Computed values

Q: What does HSE06 on r²SCAN geometries give for a Zn atom (neighbours O at 1.92, 1.99, 1.99 and 2.11 Å; H at 1.88 Å; nearest metal Zn at 2.78 Å; 1.88 Å from the defect) at interstitial H (charge 0; as H on metal; nearest metals Zn at 1.8 Å, Zn at 1.9 Å, In at 2.5 Å, Ga at 2.8 Å and Zn at 3.4 Å) in amorphous InGaZnO4 (cooled at 3 K/ps) (remark: a learned potential made the glass; the structure isn't a minimum in HSE06; the isotropic part lacks core polarization; this form is never the stable one in HSE06)?
A: The contact hyperfine coupling to the Zn-67 nucleus is -41.2 MHz, the smallest-magnitude principal component of the zinc-67 hyperfine interaction is -29.4 MHz, the principal ⁶⁷Zn HFCC (middle in magnitude) is -42.5 MHz and the largest-magnitude principal value of the ⁶⁷Zn hyperfine tensor is -51.7 MHz.

Task: estimate the r2SCAN result for a Zn atom (neighbours O at 1.89, 1.95, 1.97 and 1.99 Å; nearest metal In at 2.88 Å; 6.0 Å from the defect) at an O vacancy holding one H (charge 0; as H on metal; the missing O was bonded to 1 Ga and 3 Zn; nearest metals Zn at 1.5 Å, Ga at 2.1 Å, Zn at 2.6 Å, Zn at 3.1 Å and Ga at 3.2 Å) in amorphous In-Ga-Zn oxide (In:Ga:Zn = 1:3:6) (remark: not checked against measurements; a learned potential made the glass; the isotropic part lacks core polarization; this form is never the stable one in HSE06).
Answer: contact hyperfine coupling to the Zn-67 nucleus 10.0 MHz, smallest-magnitude principal component of the zinc-67 hyperfine interaction 9.0 MHz, principal ⁶⁷Zn HFCC (middle in magnitude) 9.3 MHz and largest-magnitude principal value of the ⁶⁷Zn hyperfine tensor 11.5 MHz

Q: What does LAK on r²SCAN geometries give for a Zn atom (neighbours O at 1.96, 1.97, 2.14, 2.14 and 2.15 Å; nearest metal Zn at 2.85 Å; 4.08 Å from the defect) at interstitial H (charge 0; as H on metal; nearest metals Zn at 1.7 Å, Zn at 1.7 Å, In at 3.0 Å, Ga at 3.3 Å and Zn at 3.7 Å) in amorphous In-Ga-Zn-O (In:Ga:Zn = 5:1:6) (remark: a learned potential made the glass; the structure isn't a minimum in HSE06; the isotropic part lacks core polarization; this form is never the stable one in HSE06)?
A: The contact hyperfine coupling to the Zn-67 nucleus is -12.9 MHz, the smallest-magnitude principal component of the zinc-67 hyperfine interaction is -9.8 MHz, the principal ⁶⁷Zn HFCC (middle in magnitude) is -12.3 MHz and the largest-magnitude principal value of the ⁶⁷Zn hyperfine tensor is -16.6 MHz.

Q: What does LAK on r²SCAN geometries give for a Zn atom (neighbours O at 1.87, 1.96, 2.02 and 2.05 Å; nearest metal Zn at 2.76 Å; 4.53 Å from the defect) at an O vacancy (charge +1; the missing O was bonded to 1 Ga and 3 Zn; nearest metals Zn at 1.6 Å, Zn at 1.9 Å, Zn at 2.2 Å, Ga at 3.2 Å and Zn at 3.2 Å) in a-GaZnO (Ga:Zn = 1:2) (remark: not checked against measurements; a learned potential made the glass; the isotropic part lacks core polarization; this form is never the stable one in HSE06)?
A: The contact hyperfine coupling to the Zn-67 nucleus is 19.8 MHz, the smallest-magnitude principal component of the zinc-67 hyperfine interaction is 18.9 MHz, the principal ⁶⁷Zn HFCC (middle in magnitude) is 19.2 MHz and the largest-magnitude principal value of the ⁶⁷Zn hyperfine tensor is 21.2 MHz.

Task: estimate the HSE06 on r²SCAN geometries result for a Zn atom (neighbours O at 1.88, 1.92, 1.99 and 2.20 Å; nearest metal Zn at 2.62 Å; 4.67 Å from the defect) at an O vacancy (charge +1; the missing O was bonded to 5 Zn; nearest metals Zn at 2.2 Å, Zn at 2.2 Å, Zn at 2.3 Å, Zn at 2.4 Å and Zn at 2.7 Å) in a-GaZnO (Ga:Zn = 1:5) (remark: not checked against measurements; a learned potential made the glass; it may ionize in a larger cell; the isotropic part lacks core polarization; this form is never the stable one in HSE06).
Answer: contact hyperfine coupling to the Zn-67 nucleus 12.4 MHz, smallest-magnitude principal component of the zinc-67 hyperfine interaction 11.5 MHz, principal ⁶⁷Zn HFCC (middle in magnitude) 11.8 MHz and largest-magnitude principal value of the ⁶⁷Zn hyperfine tensor 13.8 MHz

Task: estimate the r2SCAN result for a Zn atom (neighbours O at 1.97, 2.02, 2.03 and 2.03 Å; nearest metal Zn at 2.69 Å; 5.11 Å from the defect) at an O vacancy (charge +1; the missing O was bonded to 1 In and 3 Zn; nearest metals Zn at 1.9 Å, Zn at 2.0 Å, Zn at 2.1 Å, In at 2.2 Å and Zn at 3.1 Å) in a-InZnO (In:Zn = 1:3) (remark: not checked against measurements; a learned potential made the glass; it may ionize in a larger cell; the isotropic part lacks core polarization; this form is never the stable one in HSE06).
Answer: contact hyperfine coupling to the Zn-67 nucleus 10.6 MHz, smallest-magnitude principal component of the zinc-67 hyperfine interaction 10.1 MHz, principal ⁶⁷Zn HFCC (middle in magnitude) 10.3 MHz and largest-magnitude principal value of the ⁶⁷Zn hyperfine tensor 11.5 MHz

Q: What does HSE06 on r²SCAN geometries give for a Zn atom (neighbours O at 1.93, 2.01, 2.05 and 2.06 Å; H at 1.73 Å; nearest metal Zn at 2.97 Å; 1.73 Å from the defect) at interstitial H (charge 0; as H on metal; nearest metals Zn at 1.7 Å, Zn at 2.0 Å, Ga at 3.0 Å, Ga at 3.1 Å and Ga at 3.1 Å) in a-GaZnO (Ga:Zn = 1:1) (remark: a learned potential made the glass; the isotropic part lacks core polarization; this form is never the stable one in HSE06)?
A: The contact hyperfine coupling to the Zn-67 nucleus is -9.2 MHz, the smallest-magnitude principal component of the zinc-67 hyperfine interaction is -10.7 MHz, the principal ⁶⁷Zn HFCC (middle in magnitude) is 11.8 MHz and the largest-magnitude principal value of the ⁶⁷Zn hyperfine tensor is -28.6 MHz.

Task: estimate the LAK on r²SCAN geometries result for a Zn atom (neighbours O at 1.93, 1.98, 2.09 and 2.25 Å; nearest metal Zn at 2.87 Å; 1.9 Å from the defect) at an O vacancy (charge +1; the missing O was bonded to 1 In and 2 Zn; nearest metals Zn at 1.9 Å, In at 2.0 Å, Zn at 2.4 Å, Zn at 2.8 Å and In at 3.4 Å) in amorphous In-Ga-Zn-O (In:Ga:Zn = 1:1:2) (remark: not checked against measurements; a learned potential made the glass; the isotropic part lacks core polarization; this form is never the stable one in HSE06).
Answer: contact hyperfine coupling to the Zn-67 nucleus 55.6 MHz, smallest-magnitude principal component of the zinc-67 hyperfine interaction 47.7 MHz, principal ⁶⁷Zn HFCC (middle in magnitude) 52.4 MHz and largest-magnitude principal value of the ⁶⁷Zn hyperfine tensor 66.6 MHz

Q: What does LAK on r²SCAN geometries give for a Zn atom (neighbours O at 1.91, 1.99, 2.04 and 2.15 Å; H at 1.71 Å; nearest metal Ga at 2.98 Å; 1.71 Å from the defect) at interstitial H (charge 0; as H on metal; nearest metals Zn at 1.7 Å, Zn at 1.9 Å, Zn at 2.7 Å, In at 2.8 Å and Zn at 2.8 Å) in amorphous In-Ga-Zn-O (In:Ga:Zn = 1:3:2) (remark: a learned potential made the glass; the isotropic part lacks core polarization; this form is never the stable one in HSE06)?
A: The contact hyperfine coupling to the Zn-67 nucleus is -4.8 MHz, the smallest-magnitude principal component of the zinc-67 hyperfine interaction is -13.5 MHz, the principal ⁶⁷Zn HFCC (middle in magnitude) is 17.6 MHz and the largest-magnitude principal value of the ⁶⁷Zn hyperfine tensor is -18.6 MHz.

Q: What does LAK on r²SCAN geometries give for a Zn atom (neighbours O at 1.97, 2.04 and 2.06 Å; nearest metal Zn at 2.74 Å; 1.7 Å from the defect) with the most spin in its sphere at an O vacancy (charge +1; the missing O was bonded to 1 In and 3 Zn; nearest metals Zn at 1.7 Å, Zn at 1.7 Å, Zn at 1.9 Å, In at 2.4 Å and Ga at 3.6 Å) in amorphous In-Ga-Zn-O (In:Ga:Zn = 1:1:4) (remark: not checked against measurements; a learned potential made the glass; the isotropic part lacks core polarization; this form is never the stable one in HSE06)?
A: The contact hyperfine coupling to the Zn-67 nucleus is 287 MHz, the smallest-magnitude principal component of the zinc-67 hyperfine interaction is 278 MHz, the principal ⁶⁷Zn HFCC (middle in magnitude) is 279 MHz and the largest-magnitude principal value of the ⁶⁷Zn hyperfine tensor is 303 MHz.

Task: estimate the r2SCAN result for a Zn atom (neighbours O at 1.96, 1.98, 2.11 and 2.15 Å; nearest metal Ga at 3.11 Å; 2.25 Å from the defect) at an O vacancy (charge +1; the missing O was bonded to 1 In, 1 Ga and 1 Zn; nearest metals In at 1.9 Å, Zn at 2.3 Å, Ga at 2.6 Å, In at 3.0 Å and In at 3.2 Å) in amorphous In-Ga-Zn-O (In:Ga:Zn = 2:3:1) (remark: not checked against measurements; a learned potential made the glass; the isotropic part lacks core polarization; this form is never the stable one in HSE06).
Answer: contact hyperfine coupling to the Zn-67 nucleus 10.5 MHz, smallest-magnitude principal component of the zinc-67 hyperfine interaction 9.1 MHz, principal ⁶⁷Zn HFCC (middle in magnitude) 10.1 MHz and largest-magnitude principal value of the ⁶⁷Zn hyperfine tensor 12.3 MHz

Q: What does LAK on r²SCAN geometries give for a Zn atom (neighbours O at 1.88, 1.90 and 2.05 Å; nearest metal In at 2.90 Å; 1.92 Å from the defect) at an O vacancy holding one H (charge 0; as H on metal; the missing O was bonded to 2 In, 1 Ga and 1 Zn; nearest metals Zn at 1.9 Å, In at 1.9 Å, Zn at 2.7 Å, In at 2.7 Å and In at 3.5 Å) in amorphous In-Ga-Zn-O (In:Ga:Zn = 4:1:1) (remark: not checked against measurements; a learned potential made the glass; it may ionize in a larger cell; the isotropic part lacks core polarization; this form is never the stable one in HSE06)?
A: The contact hyperfine coupling to the Zn-67 nucleus is 216 MHz, the smallest-magnitude principal component of the zinc-67 hyperfine interaction is 203 MHz, the principal ⁶⁷Zn HFCC (middle in magnitude) is 208 MHz and the largest-magnitude principal value of the ⁶⁷Zn hyperfine tensor is 236 MHz.

Q: What does LAK on r²SCAN geometries give for a Zn atom (neighbours O at 1.90, 1.97, 1.98 and 2.01 Å; nearest metal Ga at 3.07 Å; 4.41 Å from the defect) at an O vacancy (charge +1; the missing O was bonded to 2 Ga and 1 Zn; nearest metals Ga at 1.6 Å, Zn at 2.0 Å, Ga at 2.5 Å, Zn at 2.9 Å and Ga at 3.1 Å) in amorphous Ga-Zn oxide (Ga:Zn = 2:1) (remark: not checked against measurements; a learned potential made the glass; the isotropic part lacks core polarization; this form is never the stable one in HSE06)?
A: The contact hyperfine coupling to the Zn-67 nucleus is 12.6 MHz, the smallest-magnitude principal component of the zinc-67 hyperfine interaction is 12.0 MHz, the principal ⁶⁷Zn HFCC (middle in magnitude) is 12.3 MHz and the largest-magnitude principal value of the ⁶⁷Zn hyperfine tensor is 13.6 MHz.

Task: estimate the r2SCAN result for a Zn atom (neighbours O at 1.90, 1.94 and 2.09 Å; H at 1.70 Å; nearest metal In at 3.04 Å; 1.7 Å from the defect) at an O vacancy holding one H (charge 0; as H on metal; the missing O was bonded to 2 In and 1 Zn; nearest metals Zn at 1.8 Å, In at 2.1 Å, In at 2.3 Å, In at 3.4 Å and Zn at 3.4 Å) in amorphous In-Ga-Zn-O (In:Ga:Zn = 2:1:3) (remark: not checked against measurements; a learned potential made the glass; it may ionize in a larger cell; the isotropic part lacks core polarization; this form is never the stable one in HSE06).
Answer: contact hyperfine coupling to the Zn-67 nucleus 44.4 MHz, smallest-magnitude principal component of the zinc-67 hyperfine interaction 41.4 MHz, principal ⁶⁷Zn HFCC (middle in magnitude) 42.4 MHz and largest-magnitude principal value of the ⁶⁷Zn hyperfine tensor 49.5 MHz